Task: estimate the PET-OMAD-S (machine-learned potential) result for Li3Te2 in P-3m1.
Answer: formation energy -0.78 eV per atom

Q: What does r2SCAN give for CsF6KTi in P312 (remark: doubtful)?
A: The hole mass (harmonic mean over directions) is 3.854 m_e.

Task: estimate the r2SCAN result for Ag2Pt3Zn in P4/mmm.
Answer: lowest optical phonon at the zone centre (negative if imaginary) 48.65 cm⁻¹

Q: What does r2SCAN give for NOSb in I212121 (remark: without LO-TO splitting)?
A: The highest zone-center phonon is 866 cm⁻¹.

Task: estimate the r2SCAN result for Ag4LiI5 in R-3m (remark: doubtful).
Answer: hole mass (harmonic mean over directions) 0.821 m_e

Task: estimate the PBEsol result for Hf2Pt3Zn3Zr in Amm2.
Answer: volume 16.8 Å³ per atom

Q: What does rSCAN give for HfMgN4TiZn in P2/m (remark: doubtful)?
A: The hole mass (harmonic mean over directions) is 0.780 m_e.

Q: What does rVV10 give for HfMo3S5Te3 in P3m1?
A: The magnetic moment is 0.03 μB per atom.

Task: estimate the r²SCAN+rVV10 result for MgZnCd5Te7 in Cm (at 4 GPa).
Answer: computed band gap 1.66 eV

Task: estimate the PBEsol result for Ni2Si3 in P63/mmc.
Answer: density of states within about 0.2 eV of the Fermi level 0.277 states/eV per atom

Q: What does PBEsol+D3(BJ) give for Ag2BGaSSe3 in P1 ((001) biaxial strain, ε∥ = +2%, ε⊥ = 0)?
A: The energy relative to the unstrained cell is 7.782 meV/atom and the mean in-plane stress, positive in tension is 3.095 GPa.

Task: estimate the SevenNet-0 (machine-learned potential) result for Al4BAs4Sb in R3m.
Answer: shear modulus (Hill average) 27.86 GPa, Young's modulus (Hill average) 73.30 GPa, elastic constant C11 103.4 GPa, elastic constant C12 46.82 GPa, elastic constant C13 41.44 GPa and elastic constant C33 131.2 GPa